Calculated properties

| formula | symmetry | case | theory | highest filled 4f level in r2SCAN+U [eV] |
|---|---|---|---|---|
| P2Ru2Yb | No. 139 | U: 5, valence: 2 | r²SCAN+U, with Yb²⁺ and U = 5 eV | -1.0 |
| H3RhYb | No. 221 | U: 5, valence: 2 | r²SCAN+U, with Yb²⁺ and U = 5 eV | -1.2 |
| YbZnGe | P63mc | U: 5, valence: 2 | r²SCAN+U, with Yb²⁺ and U = 5 eV | -1.1 |